| Crystal | Case | Method | Remark | Result |
|---|---|---|---|---|
| the reaction CH2CHCH* → CHCHCH* + H* on Si-terminated NiSi2(111) | - | harmonic transition-state theory on optB88-vdW//rev-vdW-DF2 | the same calculation in rev-vdW-DF2 missed its lab check on barriers | log10 of the forward rate constant in s⁻¹ at 200 °C 1.0; log10 of the forward rate constant in s⁻¹ at 300 °C 3.1; log10 of the forward rate constant in s⁻¹ at 400 °C 4.5; lg(k_rev/s⁻¹) at 300 °C, site-normalised, unit coverages 5.4 |
| P2(ads) → 2 P(ads) on mixed-terminated (Al/Ir) IrAl(110) | - | harmonic transition-state theory on optB88-vdW//rev-vdW-DF2 | the same calculation in rev-vdW-DF2 missed its lab check on barriers; an adsorbate's atoms are at most weakly bonded to each other; no saddle, and the path may rise further | log10 of the forward rate constant in s⁻¹ at 200 °C 12.1; log10 of the forward rate constant in s⁻¹ at 300 °C 12.2; log10 of the forward rate constant in s⁻¹ at 400 °C 12.3 |
| the reaction Ta(HI)NI3* → TaNI3* + HI* on N-terminated ε-TaN(10-11) | - | harmonic transition-state theory on optB88-vdW//rev-vdW-DF2 | the same calculation in rev-vdW-DF2 missed its lab check on barriers; the path may rise further; only an estimate, as no saddle converged | log10 of the forward rate constant in s⁻¹ at 200 °C 12.2; log10 of the forward rate constant in s⁻¹ at 300 °C 12.2; log10 of the forward rate constant in s⁻¹ at 400 °C 12.2; lg(k_rev/s⁻¹) at 300 °C, site-normalised, unit coverages -3.2 |
| the reaction Cu(acac)2* → Cu(acac)* + acac* on Al-terminated θ-CuAl2(001) precovered with 21.9 Cu per nm² | 1.83 nm² cell, acac: acetylacetonate | harmonic transition-state theory on optB88-vdW//rev-vdW-DF2 | the same calculation in rev-vdW-DF2 missed its lab check on clean surfaces' barriers; the surface itself rearranges; the layer rearranges into a lower form than its reference; an adsorbed state may be short-lived; it may split as it lands; the barrier may be far too high, as the path may not begin at the reactant's lowest pose; counts from the reactant's rearranged layer; the layer is metastable; may be too fast, as any rise to the separated fragments isn't counted | log10 of the forward rate constant in s⁻¹ at 200 °C 10.7; log10 of the forward rate constant in s⁻¹ at 300 °C 11.2; log10 of the forward rate constant in s⁻¹ at 400 °C 11.5 |
| the reaction CHCCHCHCCHO* → CHCCHCHC* + HCO* on W(110) | - | harmonic transition-state theory on rev-vdW-DF2 | this method missed its lab check on barriers | log10 of the forward rate constant in s⁻¹ at 200 °C 5.0; log10 of the forward rate constant in s⁻¹ at 300 °C 6.4; log10 of the forward rate constant in s⁻¹ at 400 °C 7.4; lg(k_rev/s⁻¹) at 300 °C, site-normalised, unit coverages 1.9 |
| elementary step CH₂CCH* → CH₂C* + CH* on TiN(100) with mixed N/Ti termination | - | harmonic transition-state theory on RPBE//rev-vdW-DF2 | - | log10 of the forward rate constant in s⁻¹ at 200 °C -12.7; log10 of the forward rate constant in s⁻¹ at 300 °C -8.5; log10 of the forward rate constant in s⁻¹ at 400 °C -5.5; lg(k_rev/s⁻¹) at 300 °C, site-normalised, unit coverages 9.1 |
| reaction Sc(acac)2* + H* → Sc(acac)* + Hacac* on Sc/Si-terminated ScSi(010) (axes c < a < b) | Hacac: acetylacetone (enol), acac: acetylacetonate | harmonic transition-state theory on optB88-vdW//rev-vdW-DF2 | the same calculation in rev-vdW-DF2 missed its lab check on barriers; the program warned about an electronic state; the saddle is only one stage's, and another may be higher; DFT didn't follow the whole path | base-10 logarithm of the per-site forward rate constant in s⁻¹ at 200 °C and unit coverages -20.0; base-10 logarithm of the per-site forward rate constant in s⁻¹ at 300 °C and unit coverages -14.2; base-10 logarithm of the per-site forward rate constant in s⁻¹ at 400 °C and unit coverages -10.0; lg(k_rev/s⁻¹) at 300 °C, site-normalised, unit coverages 10.9 |
| reaction Ru(EtCp)(dmpd)* → Ru(dmpd)* + (EtCp)* on Ru(10-15) | dmpd: 2,4-dimethylpentadienyl | harmonic transition-state theory on optB88-vdW//rev-vdW-DF2 | the same calculation in rev-vdW-DF2 missed its lab check on barriers; DFT didn't follow the whole path; an earlier saddle may be higher | log10 of the forward rate constant in s⁻¹ at 200 °C 13.0; log10 of the forward rate constant in s⁻¹ at 300 °C 12.9; log10 of the forward rate constant in s⁻¹ at 400 °C 12.9; lg(k_rev/s⁻¹) at 300 °C, site-normalised, unit coverages -1.6; log10 of the reaction probability per incident gas molecule at 300 °C 0.0 |
| the reaction CH3CH2CH2* → CH3CH2CH* + H* on Si-terminated TaSi2(10-12) | - | harmonic transition-state theory on r²SCAN+rVV10//rev-vdW-DF2 | the same calculation in rev-vdW-DF2 missed its lab check on barriers | log10 of the forward rate constant in s⁻¹ at 200 °C 4.8; log10 of the forward rate constant in s⁻¹ at 300 °C 6.2; log10 of the forward rate constant in s⁻¹ at 400 °C 7.2; lg(k_rev/s⁻¹) at 300 °C, site-normalised, unit coverages 7.1 |
| reaction Ti(N(CH3)2)2Cl2* → Ti(N(CH3)2)2Cl* + Cl* on Al-terminated Al3Ti(110) | - | harmonic transition-state theory on optB88-vdW//rev-vdW-DF2 | the same calculation in rev-vdW-DF2 missed its lab check on barriers | log10 of the forward rate constant in s⁻¹ at 200 °C 7.8; log10 of the forward rate constant in s⁻¹ at 300 °C 8.8; log10 of the forward rate constant in s⁻¹ at 400 °C 9.4; lg(k_rev/s⁻¹) at 300 °C, site-normalised, unit coverages 8.1; log10 of the reaction probability per incident gas molecule at 300 °C 0.0 |
| the reaction cyclo[CH(SiCl)CHCHCHCH]* → cyclo[CH(Si)CHCHCHCH]* + Cl* on Mo/Si-terminated tetragonal MoSi2(110) | - | harmonic transition-state theory on r²SCAN+rVV10//rev-vdW-DF2 | the same calculation in rev-vdW-DF2 missed its lab check on barriers; the saddle is mainly another motion than the bond's breaking | log10 of the forward rate constant in s⁻¹ at 200 °C 5.5; log10 of the forward rate constant in s⁻¹ at 300 °C 6.9; log10 of the forward rate constant in s⁻¹ at 400 °C 8.0; lg(k_rev/s⁻¹) at 300 °C, site-normalised, unit coverages 7.7 |
| the reaction SiHI2* → SiI2* + H* on Ni/Si-terminated NiSi(010) (axes b < a < c) | - | harmonic transition-state theory on r²SCAN+rVV10//rev-vdW-DF2 | the same calculation in rev-vdW-DF2 missed its lab check on barriers; a bond is so stretched that an adsorbate may be little more than its pieces; the barrier may be far too high, as the path may not begin at the reactant's lowest pose | log10 of the forward rate constant in s⁻¹ at 200 °C 10.8; log10 of the forward rate constant in s⁻¹ at 300 °C 11.2; log10 of the forward rate constant in s⁻¹ at 400 °C 11.5 |
| Ir(CH₂CHCH₂)₂* → Ir(CH₂CHCH₂)* + CH₂CHCH₂* on Si-terminated IrSi(011) (lattice parameters b < a < c) | - | harmonic transition-state theory on rev-vdW-DF2 | this method missed its lab check on barriers; the barrier may be too low, as DFT didn't follow the whole path | log10 of the forward rate constant in s⁻¹ at 200 °C 9.3; log10 of the forward rate constant in s⁻¹ at 300 °C 10.2; log10 of the forward rate constant in s⁻¹ at 400 °C 10.8; lg(k_rev/s⁻¹) at 300 °C, site-normalised, unit coverages 4.0 |
| the reaction OC(O)CC(O)CFO* → OC(O)CC(O)CO* + F* on Cu(111) | - | harmonic transition-state theory on RPBE//rev-vdW-DF2 | a lower path, on which other bonds change too, may exist | log10 of the forward rate constant in s⁻¹ at 200 °C -0.5; log10 of the forward rate constant in s⁻¹ at 300 °C 2.0; log10 of the forward rate constant in s⁻¹ at 400 °C 3.8; lg(k_rev/s⁻¹) at 300 °C, site-normalised, unit coverages 6.9 |
| reaction RhCp(CO)* → Rh(CO)* + (Cp)* on Rh(211) | - | harmonic transition-state theory on optB88-vdW//rev-vdW-DF2 | the same calculation in rev-vdW-DF2 missed its lab check on barriers; the saddle has no imaginary mode on a rigid slab | log10 of the forward rate constant in s⁻¹ at 200 °C 9.5; log10 of the forward rate constant in s⁻¹ at 300 °C 10.1; log10 of the forward rate constant in s⁻¹ at 400 °C 10.5; lg(k_rev/s⁻¹) at 300 °C, site-normalised, unit coverages 10.2 |
| Al(Me-amd)Cl₂* → Al(Me-amd)Cl* + Cl* on the Al/Co-terminated CoAl(110) surface | Me-amd: N,N'-dimethylacetamidinate | harmonic transition-state theory on rev-vdW-DF2 | this method missed its lab check on barriers; close to its periodic image, so may depend on the cell's size | log10 of the forward rate constant in s⁻¹ at 200 °C 10.3; log10 of the forward rate constant in s⁻¹ at 300 °C 10.7; log10 of the forward rate constant in s⁻¹ at 400 °C 11.0; lg(k_rev/s⁻¹) at 300 °C, site-normalised, unit coverages 7.0; log10 of the reaction probability per incident gas molecule at 300 °C 0.0 |
| the reaction cyclo[CCCHCHCHCH]* → CHCHCHCHCC* on Si-terminated tetragonal WSi2(112) | - | harmonic transition-state theory on RPBE//rev-vdW-DF2 | the surface itself rearranges | log10 of the forward rate constant in s⁻¹ at 200 °C -7.1; log10 of the forward rate constant in s⁻¹ at 300 °C -3.6; log10 of the forward rate constant in s⁻¹ at 400 °C -1.2; log10 of the reverse rate constant in s⁻¹ at 300 °C 5.0 |
| AlI₃* → AlI₂* + I* on the Al-terminated Al₃Ta(110) surface | - | harmonic transition-state theory on RPBE//rev-vdW-DF2 | - | log10 of the forward rate constant in s⁻¹ at 200 °C 9.7; log10 of the forward rate constant in s⁻¹ at 300 °C 10.2; log10 of the forward rate constant in s⁻¹ at 400 °C 10.5; lg(k_rev/s⁻¹) at 300 °C, site-normalised, unit coverages 11.0; log10 of the reaction probability per incident gas molecule at 300 °C 0.0 |
| MoO₂(HBr)(NH)* dissociation to MoO₂(NH)* + HBr* on β-Mo₂N(001) (Mo/N termination) | - | harmonic transition-state theory on optB88-vdW//rev-vdW-DF2 | the same calculation in rev-vdW-DF2 missed its lab check on barriers; only an estimate, as no saddle converged | log10 of the forward rate constant in s⁻¹ at 200 °C 7.4; log10 of the forward rate constant in s⁻¹ at 300 °C 8.4; log10 of the forward rate constant in s⁻¹ at 400 °C 9.1; lg(k_rev/s⁻¹) at 300 °C, site-normalised, unit coverages 6.4 |
| the reaction Rh(acac)2* → Rh(CH3C(O)CC(CH3)O)(acac)* + H* on Al/Rh-terminated RhAl(110) | acac: acetylacetonate | harmonic transition-state theory on r²SCAN+rVV10//rev-vdW-DF2 | the same calculation in rev-vdW-DF2 missed its lab check on barriers; the barrier may be far too high, as the path may not begin at the reactant's lowest pose | log10 of the forward rate constant in s⁻¹ at 200 °C 4.0; log10 of the forward rate constant in s⁻¹ at 300 °C 5.9; log10 of the forward rate constant in s⁻¹ at 400 °C 7.2; lg(k_rev/s⁻¹) at 300 °C, site-normalised, unit coverages 2.2 |
| cyclo[C(CH₂)CCHCHCH]* + O* → cyclo[C(CH)CCHCHCH]* + OH* on Pt(111) | - | harmonic transition-state theory on r²SCAN+rVV10//rev-vdW-DF2 | the same calculation in rev-vdW-DF2 missed its lab check on barriers | base-10 logarithm of the per-site forward rate constant in s⁻¹ at 200 °C and unit coverages -4.8; base-10 logarithm of the per-site forward rate constant in s⁻¹ at 300 °C and unit coverages -1.5; base-10 logarithm of the per-site forward rate constant in s⁻¹ at 400 °C and unit coverages 0.8; lg(k_rev/s⁻¹) at 300 °C, site-normalised, unit coverages 1.3 |
| surface reaction AlH(CH₃)₂F(a) → AlH(CH₃)F(a) + CH₃(a) over Al-terminated TiAl(110) (γ phase) | - | harmonic transition-state theory on RPBE//rev-vdW-DF2 | further bonds break past the saddle | log10 of the forward rate constant in s⁻¹ at 200 °C 5.0; log10 of the forward rate constant in s⁻¹ at 300 °C 6.0; log10 of the forward rate constant in s⁻¹ at 400 °C 6.8; lg(k_rev/s⁻¹) at 300 °C, site-normalised, unit coverages 7.0 |
| the reaction CH3N(CH)CH3* → N(CH3)2* + CH* on Al/Ni-terminated NiAl(110) | - | harmonic transition-state theory on RPBE//rev-vdW-DF2 | - | log10 of the forward rate constant in s⁻¹ at 200 °C 6.8; log10 of the forward rate constant in s⁻¹ at 300 °C 8.0; log10 of the forward rate constant in s⁻¹ at 400 °C 9.0; lg(k_rev/s⁻¹) at 300 °C, site-normalised, unit coverages 6.3 |
| the reaction IrO2* → IrO* + O* on Ir(111) | - | harmonic transition-state theory on rev-vdW-DF2 | this method missed its lab check on barriers | log10 of the forward rate constant in s⁻¹ at 200 °C 6.2; log10 of the forward rate constant in s⁻¹ at 300 °C 7.3; log10 of the forward rate constant in s⁻¹ at 400 °C 8.1; lg(k_rev/s⁻¹) at 300 °C, site-normalised, unit coverages 4.1 |
| dissociation of adsorbed N₂H₄ into adsorbed NH₂NH and H on NH-precovered Mo(110) (7.1 NH per nm²) | in-plane cell area 1.12 nm² | harmonic transition-state theory on optB88-vdW//rev-vdW-DF2 | the same calculation in rev-vdW-DF2 missed its lab check on clean surfaces' barriers; the layer has a lower arrangement that the search missed; the layer rearranges into a higher form than its reference, and a lower one may exist; the search may have missed a lower arrangement of the layer | log10 of the forward rate constant in s⁻¹ at 200 °C 7.4; log10 of the forward rate constant in s⁻¹ at 300 °C 8.4; log10 of the forward rate constant in s⁻¹ at 400 °C 9.1 |
| the reaction ScHCp2* + H* → ScCp2* + H2* on Al/Sc-terminated Al3Sc(111) | - | harmonic transition-state theory on r²SCAN+rVV10//rev-vdW-DF2 | the same calculation in rev-vdW-DF2 missed its lab check on barriers; only an estimate, as no saddle converged | base-10 logarithm of the per-site forward rate constant in s⁻¹ at 200 °C and unit coverages -1.1; base-10 logarithm of the per-site forward rate constant in s⁻¹ at 300 °C and unit coverages 1.4; base-10 logarithm of the per-site forward rate constant in s⁻¹ at 400 °C and unit coverages 3.1; lg(k_rev/s⁻¹) at 300 °C, site-normalised, unit coverages 6.4 |
| elementary step CH₃CH(CH₃)NCCHNC(CH₃)CH₃* → CH₃CH(CH₃)NCCHN* + CH₃CCH₃* on CoSi(100) with mixed Co/Si termination | - | harmonic transition-state theory on RPBE//rev-vdW-DF2 | - | log10 of the forward rate constant in s⁻¹ at 200 °C 5.6; log10 of the forward rate constant in s⁻¹ at 300 °C 7.1; log10 of the forward rate constant in s⁻¹ at 400 °C 8.2; lg(k_rev/s⁻¹) at 300 °C, site-normalised, unit coverages 6.9; log10 of the reaction probability per incident gas molecule at 300 °C -4.6 |
| the reaction HN(CH3)2* → CH3NHCH2* + H* on Ni(111) | - | harmonic transition-state theory on rev-vdW-DF2 | this method missed its lab check on barriers | log10 of the forward rate constant in s⁻¹ at 200 °C 5.3; log10 of the forward rate constant in s⁻¹ at 300 °C 6.6; log10 of the forward rate constant in s⁻¹ at 400 °C 7.5; lg(k_rev/s⁻¹) at 300 °C, site-normalised, unit coverages 5.6; log10 of the reaction probability per incident gas molecule at 300 °C -0.8 |
| the reaction SiCH3* + H* → CH4* + Si* on Co(0001) | - | harmonic transition-state theory on RPBE//rev-vdW-DF2 | - | base-10 logarithm of the per-site forward rate constant in s⁻¹ at 200 °C and unit coverages -10.1; base-10 logarithm of the per-site forward rate constant in s⁻¹ at 300 °C and unit coverages -6.0; base-10 logarithm of the per-site forward rate constant in s⁻¹ at 400 °C and unit coverages -3.1; lg(k_rev/s⁻¹) at 300 °C, site-normalised, unit coverages -2.0 |
| the reaction SiH3F* → SiH3* + F* on Si-terminated Mo5Si3(110) | - | harmonic transition-state theory on optB88-vdW//rev-vdW-DF2 | the same calculation in rev-vdW-DF2 missed its lab check on barriers; it probably has a faster way to split | log10 of the forward rate constant in s⁻¹ at 200 °C -0.2; log10 of the forward rate constant in s⁻¹ at 300 °C 2.1; log10 of the forward rate constant in s⁻¹ at 400 °C 3.7; lg(k_rev/s⁻¹) at 300 °C, site-normalised, unit coverages 0.4; log10 of the reaction probability per incident gas molecule at 300 °C -4.7 |
| Al(C₂H₅)₃Cl + RuCl₃ → Al(C₂H₅)₂Cl + Ru(C₂H₅)Cl₃ reaction with all species adsorbed on Al-terminated RuAl(100) | - | harmonic transition-state theory on r²SCAN+rVV10//rev-vdW-DF2 | the same calculation in rev-vdW-DF2 missed its lab check on barriers; a pose with a barely broken bond is lower; a bond is so stretched that an adsorbate may be little more than its pieces; close to its periodic image, so may depend on the cell's size; the barrier may be far too high, as the path may not begin at the reactant's lowest pose; only an estimate, as no saddle converged | base-10 logarithm of the per-site forward rate constant in s⁻¹ at 200 °C and unit coverages 1.7; base-10 logarithm of the per-site forward rate constant in s⁻¹ at 300 °C and unit coverages 3.1; base-10 logarithm of the per-site forward rate constant in s⁻¹ at 400 °C and unit coverages 4.2 |
| iodine transfer from adsorbed SiBrI to the Si-terminated HfSi(210) surface (b < c < a setting) to form adsorbed SiBr | - | harmonic transition-state theory on r²SCAN+rVV10//rev-vdW-DF2 | the same calculation in rev-vdW-DF2 missed its lab check on barriers | log10 of the forward rate constant in s⁻¹ at 200 °C 10.7; log10 of the forward rate constant in s⁻¹ at 300 °C 11.0; log10 of the forward rate constant in s⁻¹ at 400 °C 11.3; lg(k_rev/s⁻¹) at 300 °C, site-normalised, unit coverages 10.0 |